Calculated properties

According to LDA, Ti2CAs in R-3m has a calculated band gap of 0.00 eV.
According to HSE, the (100) surface of Ta4Mo in I4/m (18.2 Å film) has a calculated band gap of 0.00 eV.
At the GGA-PBEsol level, Hf3PAs in Cmcm shows a calculated band gap of 0.00 eV.
At the r2SCAN+rVV10 level, the (010) surface plane of V3C2 in Cmcm (9.3 Å thin film) shows a calculated band gap of 0.00 eV.
According to HSEsol, the (010) surface plane of In2Ga2As3Sb in Cm (6.3 Å thin film) has a calculated band gap of 0.77 eV.
At the HSE level, the (100) surface plane of Pd4Au4Bi in I4/mmm (8.7 Å thin film) shows a calculated band gap of 0.00 eV.
At the HSE level, the (010) surface plane of BaCu2Sb2Se6 in P-1 (20.4 Å thin film) shows a calculated band gap of 1.25 eV.
According to HSE, the (001) surface plane of Y3Cu2Zn4 in C2/m (22.7 Å thin film) has a calculated band gap of 0.00 eV.
According to HSE, the (100) surface plane of BaLaBi in I4/mmm (7.4 Å thin film) has a calculated band gap of 0.00 eV.
At the rev-vdW-DF2 level, the (11-20) surface of Al3B2As5 in R3m (7.5 Å film) shows a calculated band gap of 0.87 eV.
According to LDA+U, a two-dimensional (2D) nanosheet of CuAsO2 in P-1 (layer number N = 1) has a calculated band gap of 2.08 eV.
According to HSE, the (010) surface plane of La6SbTe3S2 in C2/m (19.6 Å thin film) has a calculated band gap of 0.00 eV.